{"formula": "Hg3PdGa2Al3", "sg": "P-62m", "xc": "LDA", "remark": "doubtful", "DOS within ~0.2 eV of EF [states/eV per atom]": 0.403}
{"formula": "RbLaO2", "sg": "R-3m", "xc": "GW (G0W0 from PBEsol)", "calculated Eg [eV]": 4.79}
{"formula": "Pt8Al", "sg": "I4/mmm", "xc": "LDA", "formation enthalpy [eV per atom]": -0.33}
{"formula": "C14H8S2", "sg": "P2_1/c", "case": "under 4 GPa", "xc": "r2SCAN+D3(BJ)", "electron band mass [m_e]": 1.40}
{"formula": "SnZn3", "sg": "Pm-3m", "xc": "SevenNet-0 (machine-learned potential)", "minimum optical phonon frequency ω_min at the Γ point (imaginary modes negative) [1/cm]": -32.21}
{"formula": "HfTiMoS6", "sg": "R3", "xc": "HSE06", "total magnetic moment per atom [Bohr magnetons per atom]": 0.22}
{"formula": "Ta7TiAu4", "sg": "I4mm", "xc": "PET-OMat-S (machine-learned potential)", "bulk elastic modulus [GPa]": 181}
{"formula": "Hf2Ti4NiSb", "sg": "Pm", "case": "(100) biaxial strain, ε∥ = +1.6%, ε⊥ = 0", "xc": "HSE06", "DOS within ~0.2 eV of EF [states/eV per atom]": 0.665, "strain energy Es [meV atom⁻¹]": 8.040, "mean in-plane stress σ∥ (positive = tensile) [GPa]": 4.333}
{"formula": "AlGa3AsSb3", "sg": "P3m1", "case": "-2% biaxial strain in the (0001) plane", "xc": "PET-OMat-S (machine-learned potential)", "average volume per atom [Å3/atom]": 27.7}
{"formula": "VRe3Te8", "sg": "R-3m", "xc": "r2SCAN+rVV10", "DOS within ~0.4 eV of EF [states/eV per atom]": 0.702}
{"formula": "Ir2Ni", "sg": "P-3m1", "xc": "r²SCAN", "DOS within ~0.2 eV of EF [states/eV per atom]": 1.173, "average electron speed at the Fermi level [10⁵ m/s]": 4.296}
{"formula": "Au3Sn", "sg": "I4/mmm", "xc": "r²SCAN", "optical reflectance for 589 nm light [%]": 76.00, "n(589 nm)": 2.010, "extinction coefficient at 589 nm": 4.943, "extinction coefficient at 193 nm": 1.842}
{"formula": "Y2Hf2Rh3", "sg": "R-3m", "xc": "PBEsol", "average volume per atom [Å3/atom]": 20.7}
{"formula": "Fe3Sn", "sg": "P6_3/mmc", "case": "120° spin configuration", "xc": "PBEsol", "average nearest-neighbor distance [Å]": 2.498}
{"formula": "FeCu4Ni4", "sg": "I4/mmm", "xc": "PBEsol", "density [g cm⁻³]": 9.229, "average nearest-neighbor distance [Å]": 2.460, "unit-cell parameter a [Å]": 7.398, "c-axis lattice parameter [Å]": 3.582, "Cu-site bond length averaged over the 12 nearest neighbours [Å]": 2.489}
{"formula": "BaRhO6I", "sg": "P312", "case": "under 15 GPa", "xc": "r²SCAN", "remark": "doubtful: two programs disagree under PBEsol", "average volume per atom [Å3/atom]": 13.6}
{"formula": "TiSe5", "sg": "Cmcm", "xc": "PET-MAD-S 1.6+D3(BJ) (machine-learned potential)", "formation enthalpy [eV per atom]": -0.66}
{"formula": "4H-ZnS", "case": "(11-20) biaxial strain, ε∥ = +1%, ε⊥ = 0", "lab value": "unstrained ZnS (phase not stated): refractive index 2.37 (single value)", "xc": "evGW@r2SCAN", "threshold energy for strong absorption (10 per micrometer) [eV]": 5.066, "optical reflectance for 589 nm light [%]": 15.11, "n(589 nm)": 2.272, "extinction coefficient at 589 nm": 0.000, "n(193 nm)": 3.143, "extinction coefficient at 193 nm": 0.939}
{"formula": "TaCoGe2", "sg": "P4/nmm", "xc": "PBEsol", "DOS within ~0.2 eV of EF [states/eV per atom]": 0.512, "GH [GPa]": 101.7, "Young's modulus (Voigt–Reuss–Hill average) [GPa]": 257.3, "c11 [GPa]": 288.5, "c12 [GPa]": 140.6, "c13 [GPa]": 128.9}
{"formula": "Ag2Al2STe3", "sg": "P1", "case": "P1-type order, 42% pairs of dissimilar atoms", "xc": "AM05", "remark": "doubtful: it includes the strain energy of another functional's geometry", "ΔE vs. C2 order [meV atom⁻¹]": 7.701}
{"formula": "LuAgOSe", "sg": "P4/nmm", "xc": "LDA", "average volume per atom [Å3/atom]": 16.6}
{"formula": "ordered Mg0.25Zn0.75O", "sg": "Pm", "case": "uniaxial strain ∥ [001]: -0.75%", "xc": "PBEsol", "minimum optical phonon frequency ω_min at the Γ point (imaginary modes negative) [1/cm]": 92.55}
{"formula": "Al2Hf2O7", "sg": "C2/m", "xc": "HSE06", "average volume per atom [Å3/atom]": 12.4}
{"formula": "CsAlS2", "sg": "R-3m", "xc": "PBEsol", "hole effective mass (harmonic mean over directions) [m_e]": 0.572}